First-principles data

Compound  Symmetry  Theory  Result
Rb₂IrCl₆  No. 225  r2SCAN+rVV10  ρ 4.11 g/cc; energy above the convex hull of competing phases -96 meV per atom; cohesive energy 3.42 eV/atom; DOS at EF 0.67 per eV per atom
Ag₂ZrCl₆  No. 163  DD-r2SCANH with spin-orbit coupling  Eg^dir − Eg (DD-r2SCANH) 0.03 eV
Ba2CoSbO6  R-3m  DFT-r2SCAN  energy above the convex hull of competing phases -14 meV per atom
FeNiGa2  Fm-3m  DFT-r2SCAN  ρ 8.66 g/cc; cohesive energy 3.93 eV/atom; DOS at EF 0.511 per eV per atom
Ti₂Sb  No. 64  DFT-PBE  bulk elastic modulus 110 GPa
half-Heusler MgPtSb  -  DFT-r2SCAN  bulk elastic modulus 105 GPa
KLaP2Se6  P21  DFT-HSE06  calculated Eg 2.84 eV
RbMn2FeS4  P2  DFT-r2SCAN  volume 26.9 Å3/atom